DFT results

transition-state theory on optB88-vdW//r²SCAN+rVV10 predicts that the reaction Ru(tmm)(CO)3 → Ru(tmm)(CO)2* + CO* (Ru(tmm)(CO)3 = tricarbonyl(trimethylenemethane)ruthenium) on ruthenium (0001) with 100% of its fcc hollows filled by adsorbed H (10 Pa gas pressure, 1.01 nm² cell) (remark: r2SCAN+rVV10 missed its lab check on sticking probabilities; another reaction may be faster) has an Arrhenius activation energy Ea with the adsorbed state as initial state, T = 250 °C of 1.35 eV, a common logarithm of the forward reaction rate coefficient (per second, from the adsorbed state) at 250 °C of -1.0, a log10 kr (reverse reaction, kr in s⁻¹) at 250 °C of 2.8 and a log10(forward TOF / s⁻¹) at 250 °C, without the back reaction of -9.2.
transition-state theory on rev-vdW-DF2//r²SCAN+rVV10 predicts that the reaction [C4H9S]* + Ru(tmm)(CO)3 → [C4H9S]Ru(tmm)(CO)2* + CO (Ru(tmm)(CO)3 = tricarbonyl(trimethylenemethane)ruthenium) at a full inhibitor layer of butanethiol (bound by BuSH → C4H9S* + H*; 0.8 per nm²) on bare amorphous HfO₂ surface (10 Pa gas pressure, 1.19 nm² cell) (remark: not checked against measurements; an unconfirmed saddle; one patch of a glass that a learned potential made; with estimated vibrations) has an Arrhenius activation energy Ea with the adsorbed state as initial state, T = 250 °C of 1.72 eV, a common logarithm of the forward reaction rate coefficient (per second, from the adsorbed state) at 250 °C of -3.5, a log10 kr (reverse reaction, kr in s⁻¹) at 250 °C of 4.2 and a log10 of the reaction probability at 250 °C of -12.1.
transition-state theory on rev-vdW-DF2//r²SCAN+rVV10 gives the reaction Hf(NMe2)4 → C8H23HfN4* + H* (by C-H scission; Hf(NMe2)4 = tetrakis(dimethylamido)hafnium) at a full inhibitor layer of FC6H4NH2 (bound by FC6H4NH2 → C6H5NF* + ½ H2; 2.7 per nm²), less one molecule per cell, on bare W(110) (1.48 nm² cell, gas at 10 Pa) (remark: not checked against measurements; with estimated vibrations) an Arrhenius activation energy Ea with the adsorbed state as initial state, T = 250 °C of 0.22 eV, a common logarithm of the forward reaction rate coefficient (per second, from the adsorbed state) at 250 °C of 11.0, a log10 kr (reverse reaction, kr in s⁻¹) at 250 °C of 4.4 and a log10 of the reaction probability at 250 °C of -3.5.
transition-state theory on optB88-vdW//r²SCAN+rVV10 gives the reaction MoF6 → MoF5* + F* on NH/TiN(111) (1 ML, adsorbed at the next-layer N sites) (10 Pa gas pressure, 0.93 nm² cell) (remark: r2SCAN+rVV10 missed its lab check on sticking probabilities; a structure isn't fully relaxed; crowded by its periodic images; the adsorbed molecule is an ion) an Arrhenius activation energy Ea with the adsorbed state as initial state, T = 250 °C of 1.18 eV, a common logarithm of the forward reaction rate coefficient (per second, from the adsorbed state) at 250 °C of -1.7 and a log10(forward TOF / s⁻¹) at 250 °C, without the back reaction of -1.7.
transition-state theory on r²SCAN+rVV10 predicts that the reaction Ru(tmm)(CO)3 → Ru(CO)3* + tmm* (Ru(tmm)(CO)3 = tricarbonyl(trimethylenemethane)ruthenium) at a full inhibitor layer of octylphosphonic acid (bound by OctPO3H2 → PC8H18O3* + ½ H2; 5.4 per nm²) on bare Cu(111) surface (10 Pa gas pressure, 1.48 nm² cell) (remark: not checked against measurements; a structure isn't fully relaxed; a surface atom is drawn up, over an unknown barrier; from a constrained structure, not a true saddle; its electronic state is in doubt; the inhibitors move aside, over an unknown barrier; with estimated vibrations) has an Arrhenius activation energy Ea with the adsorbed state as initial state, T = 250 °C of 4.66 eV, a log10 of the first-order pre-exponential factor for reaction of the adsorbed species in s⁻¹ at 250 °C of 13.3, a common logarithm of the forward reaction rate coefficient (per second, from the adsorbed state) at 250 °C of -31.6 and a log10 of the reaction probability at 250 °C of -47.0.
transition-state theory on rev-vdW-DF2//r²SCAN+rVV10 predicts that the reaction O-H* + Ir(MeCp)(chd) → O-Ir(chd)* + MeCpH (Ir(MeCp)(chd) = (1,3-cyclohexadiene)(methylcyclopentadienyl)iridium) at a full inhibitor layer of (dimethylamino)trimethylsilane (bound by SiMe3(NMe2) + H* → SiC3H9* + C2H7N; 0.7 per nm²) on methylated amorphous SiO₂ with 2.8 Si-CH₃/nm² and 1.4 OH/nm² (model of SiOCH) (10 Pa gas pressure, 1.45 nm² cell) (remark: not checked against measurements; one patch of a glass that a learned potential made; the slab may have a lower form; with estimated vibrations) has an Arrhenius activation energy Ea with the adsorbed state as initial state, T = 250 °C of 1.72 eV, a common logarithm of the forward reaction rate coefficient (per second, from the adsorbed state) at 250 °C of -3.3, a log10 kr (reverse reaction, kr in s⁻¹) at 250 °C of 7.9, an Arrhenius activation energy for product desorption into the gas phase at 250 °C of 1.03 eV, a 250 °C desorption rate constant of the gaseous product, as log10(k/s⁻¹) of 8.4 and a log10 of the reaction probability at 250 °C of -16.8.
transition-state theory on HSE06-D3(BJ)//r²SCAN+rVV10 gives the reaction N-H* + Rh(acac)3 → N-Rh(acac)2* + Hacac (Rh(acac)3 = tris(acetylacetonato)rhodium) on amorphous Si₃N₄, surface groups: 4.3 NH₂/nm² + 4.3 NH/nm² (10 Pa gas pressure, 2.33 nm² cell) (remark: r2SCAN+rVV10 missed its lab check on sticking probabilities; a lower path may exist; its edge-sharing tetrahedra may be unusually reactive; one patch of a glass that a learned potential made; the slab has a lower form) an Arrhenius activation energy Ea with the adsorbed state as initial state, T = 250 °C of 1.68 eV, a common logarithm of the forward reaction rate coefficient (per second, from the adsorbed state) at 250 °C of -3.8, a log10 kr (reverse reaction, kr in s⁻¹) at 250 °C of 6.2 and a log10 of the reaction probability at 250 °C of -12.4.